Q: What does r2SCAN meta-GGA give for Ta (Im-3m, No. 229) (tensile axis ∥ [211], all other σij = 0) (remark: this method missed its lab check; the crystal gives way abruptly)?
A: The ideal tensile strength (first maximum of the true stress) is 15.1 GPa.

Task: estimate the r2SCAN meta-GGA result for a Ga atom (neighbours O at 1.83, 1.85, 1.85 and 1.86 Å; nearest metal In at 3.04 Å) in a-In–Ga–Zn–O with cation ratio In:Ga:Zn = 2:2:1 (no defects, quench #8) (remark: not checked against measurements; a learned potential made the glass).
Answer: initial-state Ga 1s core-level binding energy shift relative to the Ga average in the defect-free film 0.02 eV

Task: estimate the DFT-LDA result for P42/nmc tetragonal HfO2 containing 6.25% lutetium and 6.25% niobium on the metal sites (no applied stress, one SQS realization with cell contents Hf28Lu2Nb2O64) (remark: not checked against measurements).
Answer: smallest pseudocubic lattice constant 5.006 Å, length of the middle pseudocubic axis 5.023 Å and length of the longest pseudocubic cell edge 5.097 Å

Task: estimate the r²SCAN-D4//ωB97X-D3(BJ) result for the gas-phase ion-pair formation e⁻ + Mo(CO)4(SMe2) → Mo(CO)3(SMe2)⁻ + CO⁺ + e⁻ (remark: not checked against measurements).
Answer: thermochemical threshold Eth(0 K) 14.47 eV